DFT results

SiO₂ (silica) (P1), Feᵢ⁰, periodic cell with 48 atoms
functional: HSE
maximum host-atom displacement: 0.058 Å

FeAl (iron monoaluminide) (Imma), (001) surface plane, film 4.1 angstroms in thickness
functional: GGA-PBEsol
work function Φ: 4.46 eV

(110) Fe₄Al₃Si surface (P4/mmm), film 6.0 angstroms in thickness
functional: GGA-PBEsol
surface energy σ: 2.44 J/m^2

YSiO (R-3m)
functional: DD-RSH-CAM
theoretical largest Eg near the Fermi energy: 1.233 eV
theoretical energy gap between occupied and unoccupied states: 1.233 eV

Pb4AtI7 (Cm)
functional: r²SCAN
remark: doubtful: it includes the strain energy of another functional's geometry
ΔHf: -0.92 eV per atom

(100) Mg₂Pd₅Al surface (Pbam), film 8.1 angstroms in thickness
functional: HSE
theoretical energy band gap: 0.00 eV

(101) Mg₅Zr₄ surface (I4/mmm), film 7.6 angstroms in thickness
functional: LDA
work function Φ: 3.80 eV

MgZnAg₄Si₂S₈ (Amm2)
functional: r²SCAN
electron band mass: 0.24 m_0

SrPd₄In (F4̄3m), Pd_Sr⁰, periodic cell with 24 atoms
functional: HSE
remark: doubtful
D(E) averaged from about 0.4 eV below to about 0.4 eV above EF: 0.508 states/eV per atom

HfV₂Ta₆C₆ (Immm)
functional: r²SCAN
density: 12.64 g/cm³
average nearest-neighbor distance: 2.108 Å
cell parameter a: 4.432 Å
length of lattice vector b: 9.162 Å
unit cell dimension c: 9.305 Å
average distance between Hf and its 4 nearest neighbours: 2.210 Å

IrIn₆ (P4/mmm), Cu_Ir, on 1 of 4 sublattice sites
functional: GGA-PBEsol
remark: doubtful
ΔE_sub: 0.44 eV

(100) KCuFCl₂ surface (I4/mcm), film 10.5 angstroms in thickness
functional: LDA
D(E) averaged from about 0.2 eV below to about 0.2 eV above EF: 0.224 states/eV per atom

Ta₁₀W (C2/m)
functional: PET-OMat-S (machine-learned potential)
ΔHf: -0.01 eV per atom

HCdOF (Pmn21), (100) surface, 12.1 Å film
functional: r²SCAN
ionization energy: 6.59 eV

(101̄0) Ti₄Ru surface (R3̄m), film 7.7 angstroms in thickness
functional: HSE03
remark: doubtful: it includes the strain energy of another functional's geometry
surface energy σ: 2.46 J/m^2

(101̄0) Sc₂AuAl₃ surface (P6₃/mmc), film 4.6 angstroms in thickness
functional: BEEF-vdW
work function Φ: 3.81 eV

YS₂ (yttrium disulfide) (C2/m)
functional: GGA-PBEsol
S-wave velocity of the polycrystalline material: 2.816 km s⁻¹
elastic Debye temperature θD: 334.6 K

Y3NbO7 (C2221)
functional: MACE-MPA-0+D3(BJ) (machine-learned potential)
V/N: 13.5 Å^3/atom

Al5PSb4 (I-4), (100) surface, 14.2 Å film
functional: LDA
remark: doubtful: it includes the strain energy of another functional's geometry
surface energy σ: 1.07 J/m^2

Cs₂SiF₆ (cesium hexafluorosilicate) (Fm3̄m), In_Si, on 1 of 4 sublattice sites
functional: r2SCAN+D3(BJ)-ATM
total magnetization of the cell: 0.985 Bohr magnetons
maximum spin magnetic moment on a single atom: 0.127 Bohr magnetons

(110) Mg₄Au₃Ga surface (P4/mmm), film 9.3 angstroms in thickness
functional: HSE
theoretical energy band gap: 0.00 eV

NbW3S6Se2 (Imm2), Sb substituting for Se, 1 in 4
functional: r2SCAN+D3(BJ)-ATM+SOC
D(E) averaged from about 0.4 eV below to about 0.4 eV above EF: 0.376 states/eV per atom

RuRh, (101̄1) surface slab, ~9 Å slab cut parallel to {20-21} of the hexagonal parent structure, with Ni occupying the outermost Rh sites
functional: HISS
D(E) averaged from about 0.2 eV below to about 0.2 eV above EF: 0.726 states/eV per atom

Ru₃IrCu₂Al₆ (P4/mmm), Oᵢ⁰, 48-atom supercell, referenced to the pure elements
functional: r²SCAN
E_f: -2.20 eV

Pb4CdSe2Te3 (Cm), neutral Te-on-Pb antisite (site 1 of 4), 30-atom cell, from the pure elements
functional: HSE
E_f: 1.89 eV

Zr₄CuAs (P4/mcc), Au_Cu, on 1 of 4 sublattice sites
functional: GAM
D(E) averaged from about 0.4 eV below to about 0.4 eV above EF: 0.894 states/eV per atom

(112̄0) RuTlF₆ surface (R3̄m), film 3.8 angstroms in thickness
functional: HSE
theoretical energy band gap: 2.96 eV

TiCo₄Cu (F4̄3m), Co_Ti⁰, 24-atom supercell, referenced to the pure elements
functional: GGA-PBEsol
remark: doubtful
E_f: 2.59 eV

(010) MgCd₂SSe₂ surface (Cmc2₁), film 10.9 angstroms in thickness
functional: SCAN
ionization energy: 6.19 eV

In5NAs3Sb (R3m), (11-20) surface, 6.3 Å film
functional: SG4
remark: doubtful: it includes the strain energy of another functional's geometry
surface energy σ: 0.41 J/m^2

SrTiO₃ (strontium titanate) (P2₁/m)
functional: HSE12s
theoretical minimum direct band gap: 6.232 eV
experiment: SrTiO3 (cubic perovskite, Pm-3m): smallest direct gap 3.75 eV

Sc₄SiTe₃ (I4/mmm), Sb_Si, on 1 of 4 sublattice sites
functional: r²SCAN
D(E) averaged from about 0.4 eV below to about 0.4 eV above EF: 0.487 states/eV per atom